We ran HSE06 on r2SCAN geometries on an O atom (bonded to 3 Ga; 3.80 Å from the defect) at an O vacancy with one H 2.2 Å away (charge -1; as H on metal; the missing O was bonded to 3 Ga; the metals nearest to the vacant site are Ga at 1.5 Å, Ga at 1.6 Å, Ga at 2.2 Å, In at 3.2 Å and Ga at 3.4 Å) in amorphous In-Ga oxide (In:Ga = 1:5) (remark: such values missed their lab check; a learned potential made the glass; metals trap two of the electrons, and in HSE06 such forms are almost never as stable as charge +1) and found that its quadrupole coupling C_Q of ¹⁷O is -5.53 MHz.
When a Ga atom (neighbours O at 1.84, 1.86, 1.86 and 1.89 Å; nearest metal Ga at 3.02 Å) in amorphous ternary oxide containing indium and gallium in a mole ratio of 2 to 1 (defect-free, quenched sample 8) is calculated with LAK ΔSCF on r2SCAN geometries (remark: not checked against measurements; a learned potential made the glass), the core-level Ga 2p binding-energy shift (relative to its element's mean in the defect-free film) is 0.12 eV.